We ran r²SCAN on TlClO4 (space group Pnma) and found that its avg. Bader vol. (Tl) is 29.2 Å³, its avg. Bader vol. (Cl) is 5.4 Å³ and its avg. Bader vol. (O) is 16.2 Å³.
When CrBrF6 (space group P2_1) is calculated with r2SCAN+rVV10, the avg. Bader vol. (Cr) is 7.4 Å³, the avg. Bader vol. (Br) is 19.5 Å³ and the avg. Bader vol. (F) is 13.9 Å³.
We ran r²SCAN on Zr2Au3Al (space group Fmmm) and found that its avg. Bader vol. (Zr) is 14.6 Å³, its avg. Bader vol. (Au) is 23.7 Å³ and its avg. Bader vol. (Al) is 9.3 Å³.
We ran r²SCAN on BaAu2Ga6 (space group P4/mmm) and found that its avg. Bader vol. (Ba) is 26.7 Å³, its avg. Bader vol. (Au) is 26.3 Å³ and its avg. Bader vol. (Ga) is 18.0 Å³.
We ran r2SCAN+rVV10 on C18N2S2Br2F10 (space group P2_1/c) and found that its avg. Bader vol. (C) is 8.5 Å³, its avg. Bader vol. (N) is 15.1 Å³, its avg. Bader vol. (S) is 25.1 Å³, its avg. Bader vol. (Br) is 34.5 Å³ and its avg. Bader vol. (F) is 15.0 Å³.
We ran r2SCAN+U on CdWSbO6 (space group P4_2nm) and found that its avg. Bader vol. (Cd) is 13.4 Å³, its avg. Bader vol. (W) is 9.9 Å³, its avg. Bader vol. (Sb) is 9.3 Å³ and its avg. Bader vol. (O) is 12.8 Å³.
When Y4Rh3Ga16 (space group P4/mmm) is calculated with r²SCAN, the avg. Bader vol. (Y) is 15.3 Å³, the avg. Bader vol. (Rh) is 20.0 Å³ and the avg. Bader vol. (Ga) is 18.2 Å³.
We ran r²SCAN on CaRh2O6 (space group P-31m) and found that its avg. Bader vol. (Ca) is 12.3 Å³, its avg. Bader vol. (Rh) is 10.3 Å³ and its avg. Bader vol. (O) is 13.5 Å³.
We ran r2SCAN+U+rVV10 on Rb4CrBr6 (space group P4/mnc) and found that its avg. Bader vol. (Rb) is 27.8 Å³, its avg. Bader vol. (Cr) is 13.2 Å³ and its avg. Bader vol. (Br) is 40.9 Å³.
We ran r²SCAN on CaPd2Zn (space group R-3m) and found that its avg. Bader vol. (Ca) is 14.1 Å³, its avg. Bader vol. (Pd) is 23.8 Å³ and its avg. Bader vol. (Zn) is 16.5 Å³.
When CsRb2Au3 (space group P4/mmm) is calculated with r²SCAN, the avg. Bader vol. (Cs) is 35.4 Å³, the avg. Bader vol. (Rb) is 27.1 Å³ and the avg. Bader vol. (Au) is 41.8 Å³.
When calcium hexafluoroplatinate(IV) (space group R-3) is calculated with r²SCAN, the avg. Bader vol. (Ca) is 12.1 Å³, the avg. Bader vol. (Pt) is 12.2 Å³ and the avg. Bader vol. (F) is 15.5 Å³.
We ran r²SCAN on Sc2Pt3CuSi4 (space group P-4m2) and found that its avg. Bader vol. (Sc) is 11.3 Å³, its avg. Bader vol. (Pt) is 25.2 Å³, its avg. Bader vol. (Cu) is 12.7 Å³ and its avg. Bader vol. (Si) is 12.0 Å³.
When ordered Ti5Ge1.5Si1.5 (space group P-62m) is calculated with r²SCAN, the avg. Bader vol. (Ti) is 11.7 Å³, the avg. Bader vol. (Ge) is 22.3 Å³ and the avg. Bader vol. (Si) is 22.4 Å³.
We ran r²SCAN on Ti5Co3 (space group P4/mmm) and found that its avg. Bader vol. (Ti) is 11.9 Å³ and its avg. Bader vol. (Co) is 17.5 Å³.
When CaLa2Mg3 (space group P4/mmm) is calculated with r²SCAN, the avg. Bader vol. (Ca) is 18.4 Å³, the avg. Bader vol. (La) is 33.1 Å³ and the avg. Bader vol. (Mg) is 35.0 Å³.